Computed values

amorphous In-Ga-Zn oxide (In:Ga:Zn = 1:3:6), In atom (bonded to 5 O at 2.05 to 2.17 Å), defect-free, quenched sample 8
functional: LAK on r2SCAN geometries
remark: such values missed their lab check, which had only other elements; a learned potential made the glass
¹¹⁵In NQCC (C_Q): -147 MHz

gas-phase ion-pair formation e⁻ + SnCl3(SMe) → SnCl3⁻ + SMe⁺ (rearranged) + e⁻
functional: ωB97M-V//ωB97X-D3(BJ)
remark: not checked against measurements
thermodynamic threshold (T = 0 K): 6.50 eV

bare buckled-dimer Ge(100), p(2×2) cell, following sulfur adsorption to 0.8 × 10¹⁴ cm⁻², 1.28 nm² cell
functional: r2SCAN+rVV10
avg. Bader partial charge, added S on 2 Ge: -0.73 e
d_S-Ge (avg.), added S bound to 2 Ge: 2.272 angstrom

reaction Cu(hfac)(cod)(g) + 1/2 chd(g) → Cu(s) + Hhfac(g) + cod(g) + 1/2 C6H6(g), Hhfac: hexafluoroacetylacetone (enol), chd: 1,3-cyclohexadiene, cod: 1,5-cyclooctadiene, hfac: hexafluoroacetylacetonate
functional: RPBE//rev-vdW-DF2
remark: this method missed its lab check, putting depositions too far uphill
electronic contribution to the reaction energy: -0.40 eV
free energy change of the reaction at 200 °C, 1 bar of each gas: -1.24 eV
free energy change of the reaction at 300 °C, 1 bar of each gas: -1.41 eV
free energy change of the reaction at 400 °C, 1 bar of each gas: -1.57 eV

α-cristobalite SiO2(101) with 4.9 single silanols per nm², band of the Hf-O stretch of O bonded to Hf and La (mixed with the motion of the slab's own bonds; one mode per cell) at the reacting site after the step La-O-H* + Hf(NMe2)4 → La-O-Hf(NMe2)3* + HNMe2 (earlier: LaCp3 binds at O-H and loses Cp as CpH, then H2O replaces the grafted group's Cp with OH, releasing CpH (twice)), 1.6 nm² cell
functional: DFT-PBEsol
remark: another conformer than in r2SCAN+rVV10; other bonds also changed, which the equation doesn't show; the product may have lower forms
⟨d⟩ of the stretching bonds: 1.891 angstrom

zinc telluride, iron at an interstitial site (Feᵢ)
functional: r2SCAN+rVV10
nearest-neighbor Fe-Zn distance (charge state +2): 2.76 angstrom
nearest-neighbor Fe-Zn distance (charge state +1): 2.68 angstrom

aqueous reaction with reactants HF and Hf(OH)₃(NHHfF₃) and products HfF₄ and Hf(OH)₃(NH₂), undissociated molecules at 1 mol/L in pure water, no explicit solvent
functional: PBE0-D3(BJ)/SMD//B3LYP-D4
remark: checked against only a few measurements; the continuum hydrates HF too weakly
ΔG_rxn at 25 °C: -94.6 kJ/mol

aluminum nitride, magnesium-zinc pair (Mg(Al)–Zn(Al)), charge -1, spin 1/2, about Cs symmetry, nucleus: N with 4 Al at 1.88 to 1.90 Å, 2.95 Å from the atom with the most spin, mean of 2 alike
functional: r2SCAN on HSE06 geometries
remark: in a test radical the isotropic part was over 25% off the all-electron value
¹⁴N isotropic hyperfine coupling constant: 2.20 MHz
¹⁴N anisotropic hyperfine constant b (A∥ = a + 2b): 1.60 MHz

perovskite BaTiO3 with 1 Y for Ti and 1 F for O in 8 formula units, lowest arrangement found, stress-free, space group P1, pseudocubic axes a ≤ b ≤ c
functional: r2SCAN+rVV10
remark: not checked against measurements; includes local shifts around the defects
polar displacement parallel to b averaged over titanium sites: 0.069 angstrom
average Ti polar off-centering along c: 0.146 angstrom

clean amorphous Al₂O₃, C atom (bonded to 3 H and C) of intact adsorbed EtOH, coverage 0.90 per nm²
functional: r2SCAN ΔSCF on r2SCAN+rVV10 geometries
remark: one small patch, and a learned potential made the glass; at best metastable, as a reacted form is lower
C 1s binding energy (referenced to the vacuum level of the adsorbate-free surface, calibrated to one measured line): 291.23 eV

amorphous phase of In-Ga-Zn-O with 1:4:1 cation stoichiometry, O atom (bonded to 1 In and 2 Ga; 2.95 Å from the defect) at an O vacancy (charge 0; the missing O was bonded to 3 Ga; nearest metals Ga at 1.2 Å, Ga at 1.7 Å, Ga at 3.0 Å, Zn at 3.1 Å and Ga at 3.5 Å)
functional: DFT-r2SCAN
remark: such values missed their lab check; a learned potential made the glass
¹⁷O quadrupole coupling constant (C_Q): 2.73 MHz
asymmetry η_Q of the quadrupole coupling tensor: 0.79

amorphous Al2O3 on amorphous InGa3Zn2O8, In atom (bonded to 6 O at 2.05 to 2.49 Å; 2.5 Å from the defect's centre; 1.5 Å into the amorphous InGa3Zn2O8 from the interface) at an O vacancy with added 2 H (charge +2; 0.1 Å into the amorphous Al2O3 from the interface) in a stack
functional: r2SCAN ΔSCF on HSE06 geometries
remark: atoms' shifts narrowly missed their lab check; one small model of the interface; includes a wider rearrangement of the stack
In 3d binding energy shift with respect to the same atom without the defect: 0.79 eV

adsorbed RhCl(CO)₂ on Rh(211) with preadsorbed CH₃ at 7.5 per nm², 1.07 nm² cell
functional: r2SCAN+rVV10//rev-vdW-DF2
remark: the same calculation in rev-vdW-DF2 missed its lab check on clean surfaces; the layer rearranges into a higher form than its reference, and a lower one may exist; the slab's lower magnetic state isn't used
binding energy to the surface (negative if bound): -2.60 eV

bare Ru(0001) slab, C atom (bonded to 3 H and C; one of 9 alike) of intact adsorbed Ta(NtBu)(NEt2)3, coverage 0.63 per nm²
functional: PBEsol ΔSCF on r2SCAN+rVV10 geometries
remark: its lab check passed, but had no case like this; a charge-transfer final state, so the main line may lie higher
C 1s core-level binding energy (CLBE, Fermi-level reference, aligned to one measured peak): 285.10 eV

Zn₄SeS₃ [P4̄3m], cadmium replacing zinc (Cd(Zn)), an ordered alloy
functional: DFT-HSE06
remark: a further charge may be stable
only stable charge state: 0.00 e

C on Si's site with added H near the interface of SiO2 on Si0.75Ge0.25(001) strained to Si, 3.5 Å into the Si0.75Ge0.25 from interface 1
functional: TASK
remark: one site in one model; one charge is only metastable; the same calculation in HSE06 missed its lab check
+1/0 CTL relative to the Si₀.₇₅Ge₀.₂₅ VBM: -0.68 eV

TaO(OH)₂–OTaO(OH)₂ + H2O (aqueous Ta–O cleavage assisted by NH₃, Ta₂O₅ cluster model), 3 further explicit waters, etchant at 1 mol/L, hydrolysis
functional: r2SCAN-D4/SMD//B3LYP-D4
remark: this method missed its lab check; rough, as its top isn't a saddle; the metal has fewer neighbors than in many solids, so may react far more easily than its film; the metal may hold too few waters; ωB97M-V's barriers on metals are below measured ones; forms with a further bridge, which can be much lower, were left out
Gibbs free energy of activation ΔG‡ at 25 °C for the greatest climb from the reactants or any previously reached minimum: 61.5 kJ/mol
decadic logarithm of the Eyring–Polanyi rate per bond in s⁻¹ at 25 °C with etchant at 1 mol dm⁻³: 2.0

the aqueous half-reaction [WO2F4]²⁻ + H⁺ + e⁻ ⇌ [WOF4(OH)]²⁻
functional: ωB97M-V/SMD//B3LYP-D4 with no outer waters
remark: this method missed its lab check; the method's mean absolute error on like measurements is 0.49 V
E° vs SHE: -0.42 V

the gas-phase protolysis Nb((CH3)3CN)(N(CH3)2)3 + N2H4 → Nb((CH3)3CN)(N(CH3)2)2(NH2NH) + HN(CH3)2
functional: ωB97M-V//ωB97X-D3(BJ)
remark: this method missed its lab check on activation energies
298 K activation enthalpy for the singlet channel measured from the separated-reactant asymptote: 8.1 kJ/mol

tetragonal (P42/nmc) HfO2 with La on 9.38% of the cation sites and V on 9.38% of the cation sites, stress-free, one quasi-random Hf26La3V3O64 cell
functional: HSE06 on r2SCAN+rVV10 geometries
remark: not checked against measurements; the tetragonal cell is distorted, and is tetragonal only on average
theoretical electronic band gap (counting any defect levels): 3.66 eV

glassy Ga₂O₃, Ga atom (neighbours O at 1.87, 2.00, 2.05 and 2.06 Å; H at 1.52 Å; nearest metal Ga at 3.03 Å; 1.52 Å from the defect) at an O vacancy with one H 2.5 Å away (charge -1; as H on metal; the missing O was bonded to 3 Ga; the metals nearest to the vacant site are Ga at 1.1 Å, Ga at 1.6 Å, Ga at 2.5 Å, Ga at 3.1 Å and Ga at 3.4 Å)
functional: DFT-r2SCAN
remark: such values missed their lab check; a learned potential made the glass; metals trap two of the electrons
⁷¹Ga quadrupole coupling constant (C_Q): -39.4 MHz
asymmetry η_Q of the quadrupole coupling tensor: 0.32

monoclinic zirconia, niobium-oxygen pair (Nb(Zr)–Oᵢ), charge -1
functional: DFT-r2SCAN
remark: such values missed their lab check
initial-state ΔBE(O 1s) vs. defect-free crystal (single atom at r = 1.0 Å from defect center): -0.50 eV
initial-state ΔBE(O 1s) vs. defect-free crystal (single atom at r = 1.9 Å from defect center): -0.05 eV
initial-state ΔBE(O 1s) vs. defect-free crystal (single atom at r = 2.0 Å from defect center): -0.02 eV
initial-state ΔBE(O 1s) vs. defect-free crystal (single atom at r = 2.1 Å from defect center): -0.22 eV
initial-state ΔBE(O 1s) vs. defect-free crystal (single atom at r = 2.4 Å from defect center): 0.00 eV
initial-state ΔBE(O 1s) vs. defect-free crystal (single atom at r = 2.5 Å from defect center): 0.26 eV

hydroxylated anatase TiO₂(001) slab with 4.7 terminally bound OH per nm² of surface, C atom (in C12H21O2Ti; bonded to 3 H and O; one of 2 alike) of the adsorbed product of the step O-H* + Ti(C5Me5)(OMe)3 → O-Ti(C5Me5)(OMe)2* + MeOH, coverage 0.78 per nm²
functional: r2SCAN ΔSCF on r2SCAN+rVV10 geometries
remark: its lab check passed, but had no case like this; the real surface's full reconstruction is left out; the product may have lower forms
C 1s binding energy (referenced to the vacuum level of the adsorbate-free surface, calibrated to one measured line): 291.45 eV

4H-silicon carbide [P6₃mc], chlorine-fluorine pair (Cl(C)–Fᵢ), on the hexagonal site of C, net spin 0 μB at charge 0 and 1 μB at charge -1, in a metastable form at charge 0
functional: r2SCAN + one-dimensional multiphonon theory with HSE06 coupling
remark: a lower electronic state was found; the carrier changes its orbital on the way; such values missed their lab check badly, and real capture can be far faster
direct NMP electron capture cross section, 300 K, charge state 0: 1.6e-16 cm²